Computed values

| crystal | case | method | remark | result |
|---|---|---|---|---|
| rupture of the Si–O linkage of Si(OH)3-OH by H3PO4 acting together with H3O⁺ in water | with 3 extra water molecules treated explicitly, 1 mol L⁻¹ preassembled etchant, via an associative pathway | ωB97M-V/SMD//B3LYP-D4 | this method missed its lab check | activation free energy at 25 °C (largest rise from the reactants or any earlier minimum) 48.1 kJ mol⁻¹; log10(k_Eyring/s⁻¹) per bond at 25 °C with 1 mol/L pre-associated etchant 4.4 |
| the aqueous cleavage of the Si-C bond of Si(OSiH3)2(OH)-CH3 (a cluster model of a low-k organosilicate) by acid hydrolysis with H3O⁺ | 3 further explicit waters, etchant at 1 mol/L, dissociative path | PBE0-D3(BJ)/SMD//B3LYP-D4 | this method missed its lab check; probably too high, as the hydronium must stay beside the bond | activation free energy at 25 °C (largest rise from the reactants or any earlier minimum) 185.7 kJ mol⁻¹; common logarithm of the transition-state theory (TST) rate per bond per second in 1 molar etchant at 25 °C -19.7 |
| aqueous-phase reaction of Si(OH)3-OH with water that breaks the Si–O bond | +3 explicit H2O, pure H2O, associative, not the lowest path found | r²SCAN-D4/SMD//B3LYP-D4 | this method missed its lab check | activation free energy at 25 °C (largest rise from the reactants or any earlier minimum) 80.0 kJ mol⁻¹ |
| H3O⁺-assisted Si–O scission of Si(OSiH3)2(NH2)-OSiH3 (SiON cluster model) by HF in water | explicit solvation by 3 extra waters, 1 molar etchant in preassociated form, associative channel, distinct from the lowest channel identified | r²SCAN-D4/SMD//B3LYP-D4 | this method missed its lab check | activation free energy at 25 °C (largest rise from the reactants or any earlier minimum) 52.7 kJ mol⁻¹ |
| the aqueous cleavage of the Ge-Si bond of GeH3-SiH3 (a cluster model of SiGe) by F⁻ | 3 further explicit waters, etchant at 1 mol/L, an alternative to the lowest path found, direct path with no adduct | ωB97M-V/SMD//B3LYP-D4 | this method missed its lab check; ωB97M-V's barriers for Ge and SiGe are far above those from measured etch rates | activation free energy at 25 °C (largest rise from the reactants or any earlier minimum) 177.1 kJ mol⁻¹ |
| the aqueous oxidation of the In-Sb bond of InCl2(H2O)-SbH2 (a cluster model of InSb) by H2O2 | 3 further explicit waters, etchant at 1 mol/L, multistep oxidation | LC-ωPBE-D3(BJ)/SMD//B3LYP-D4 | this method missed its lab check; B3LYP-D4 and ωB97M-V disagree, so the saddle may be misplaced; the metal has fewer neighbors than in many solids, so may react far more easily than its film; the metal may hold too few waters; ωB97M-V's barriers on metals are below measured ones | activation free energy at 25 °C (largest rise from the reactants or any earlier minimum) 137.4 kJ mol⁻¹; common logarithm of the transition-state theory (TST) rate per bond per second in 1 molar etchant at 25 °C -11.3 |
| the aqueous cleavage of the Si-O bond of Si(OH)3-OB(OH)3⁻ (a cluster model of borosilicate glass) by OH⁻ | 3 further explicit waters, etchant at 1 mol/L, an alternative to the lowest path found, associative path | ωB97M-V/C-PCM//B3LYP-D4 | this method missed its lab check; continuum solvation is poor at so high a charge | activation free energy at 25 °C (largest rise from the reactants or any earlier minimum) 61.8 kJ mol⁻¹ |
| wet-etch reaction in which aqueous F⁻ breaks the Si-Si bond of silicon modeled as a SiH2(SiH3)-SiH3 cluster | 1 further explicit water, etchant at 1 mol/L, associative path | PBE0-D3(BJ)/SMD//B3LYP-D4 | this method missed its lab check; rough, as its top isn't a saddle; with so few waters the separated reactants lie too high, so the etchant seems too reactive | activation free energy at 25 °C (largest rise from the reactants or any earlier minimum) 70.7 kJ mol⁻¹; common logarithm of the transition-state theory (TST) rate per bond per second in 1 molar etchant at 25 °C 0.4 |
| the aqueous oxidation of the Si-Si bond of Si(SiH3)(OH)2-SiH3 (a cluster model of silicon) by H2O2 with HCl | 3 further explicit waters, etchant at 1 mol/L, its parts already together, multistep oxidation | LC-ωPBE-D3(BJ)/SMD//B3LYP-D4 | this method missed its lab check | activation free energy at 25 °C (largest rise from the reactants or any earlier minimum) 106.7 kJ mol⁻¹; log10(k_Eyring/s⁻¹) per bond at 25 °C with 1 mol/L pre-associated etchant -5.9 |
| aqueous reaction of water with Si(OH)3-N(SiH3)2 (a model cluster for silicon nitride) that breaks the Si–N bond with the help of H2PO4⁻ | 3 additional explicit H₂O, etchant at 1 mol L⁻¹, associative reaction path | PBE0-D3(BJ)/SMD//B3LYP-D4 | this method missed its lab check; ωB97M-V's Si-N barriers are far below those from measured etch rates | activation free energy at 25 °C (largest rise from the reactants or any earlier minimum) 82.5 kJ mol⁻¹; common logarithm of the transition-state theory (TST) rate per bond per second in 1 molar etchant at 25 °C -1.7 |
| aqueous germanium–hydrogen bond oxidation in the Ge(SiH3)2(OH)–H cluster model of SiGe with HO2⁻ as the oxidizing agent | 1 M etchant plus 3 more explicit water molecules, one-step oxidation channel, not the lowest channel identified | LC-ωPBE-D3(BJ)/SMD//B3LYP-D4 | this method missed its lab check; ωB97M-V's barriers for Ge and SiGe are far above those from measured etch rates | activation free energy at 25 °C (largest rise from the reactants or any earlier minimum) 153.8 kJ mol⁻¹ |
| silicon nitride wet-etch step in which water, aided by H3PO4, cleaves the Si-N bond of the model cluster Si(NH2)3-NHSi(NH2)3 in aqueous solution | plus 3 explicit H2O, etchant conc. 1 M, proceeding associatively on a path other than the lowest found | PBE0-D3(BJ)/SMD//B3LYP-D4 | this method missed its lab check; ωB97M-V's Si-N barriers are far below those from measured etch rates | activation free energy at 25 °C (largest rise from the reactants or any earlier minimum) 44.5 kJ mol⁻¹ |
| Si–N bond cleavage in Si(OH)3-N(CH3)2 (a cluster model of SiCN) by F⁻ in aqueous solution | 3 additional explicit H₂O, etchant at 1 mol L⁻¹, associative reaction path | LC-ωPBE-D3(BJ)/SMD//B3LYP-D4 | this method missed its lab check; ωB97M-V's Si-N barriers are far below those from measured etch rates | activation free energy at 25 °C (largest rise from the reactants or any earlier minimum) 55.4 kJ mol⁻¹; common logarithm of the transition-state theory (TST) rate per bond per second in 1 molar etchant at 25 °C 3.1 |
| HF attack on a Si(NH2)3-NHBH2 cluster representing SiBN with Si–N bond rupture in aqueous medium | 3 additional explicit H₂O, etchant at 1 mol L⁻¹, associative reaction path | ωB97M-V/SMD//B3LYP-D4 | this method missed its lab check; probably overstates the barrier, as another protonated group would leave first; ωB97M-V's Si-N barriers are far below those from measured etch rates | activation free energy at 25 °C (largest rise from the reactants or any earlier minimum, on or off the pathway) 94.4 kJ mol⁻¹; common logarithm of the transition-state theory (TST) rate per bond per second in 1 molar etchant at 25 °C -3.7; log10 k_Eyring (second order, per bond, k in L mol⁻¹ s⁻¹, dilute limit, 25 °C) 6.5 |
| the aqueous cleavage of the Si-O bond of Si(OH)2-O in the ring Si(OH)2O(Si(OH)2O)2 (a cluster model of strained SiO2) by water (helped by H3PO4) | 3 further explicit waters, etchant at 1 mol/L, an alternative to the lowest path found, direct path with no adduct | LC-ωPBE-D3(BJ)/SMD//B3LYP-D4 | this method missed its lab check | activation free energy at 25 °C (largest rise from the reactants or any earlier minimum) 86.2 kJ mol⁻¹ |
| aqueous cleavage of the Si-O bond of Si-OH at a corner of the cube Si8O12, whose other corners bear H (a cluster model of SiO2) by HF2⁻ | 3 additional explicit H₂O, etchant at 1 mol L⁻¹, associative reaction path | ωB97M-V/SMD//B3LYP-D4 | this method missed its lab check | activation free energy at 25 °C (largest rise from the reactants or any earlier minimum) 54.1 kJ mol⁻¹; common logarithm of the transition-state theory (TST) rate per bond per second in 1 molar etchant at 25 °C 3.3; log10 k_Eyring (second order, per bond, k in L mol⁻¹ s⁻¹, dilute limit, 25 °C) 3.3 |